Calculated properties

At the rev-vdW-DF2 level, H2 adsorbed on Ru(0001) precovered with 1.9 dmpd per nm² (1.59 nm² cell, dmpd: 2,4-dimethylpentadienyl) (remark: this method missed its lab check on clean surfaces; an adsorbed state may be short-lived; it may split as it lands; the clean surface's cell may differ in width) shows an adsorption energy difference from the bare surface (positive if weaker) of 0.30 eV.